| formula | symmetry | method | result |
|---|---|---|---|
| NaCuSi | Pnma | DFT-r2SCAN | ωp,mid/ωp,max (principal values) 0.84; solar absorption efficiency of a flat surface 49 %; daylight transmittance at a film thickness of 10 nm 17 %; plasmonic quality factor −ε1/ε2 at 532 nm 0.00; optical reflectivity at a wavelength of 532 nm 55 %; variation of reflectance R with polarisation at 532 nm 8 points |
| NaTlBi₄ | Pmmm | DFT-r2SCAN | ωp,mid/ωp,max (principal values) 0.59; solar absorption efficiency of a flat surface 26 %; daylight transmittance at a film thickness of 10 nm 24 %; plasmonic quality factor −ε1/ε2 at 633 nm 0.81; optical reflectivity at a wavelength of 633 nm 71 %; variation of reflectance R with polarisation at 633 nm 28 points |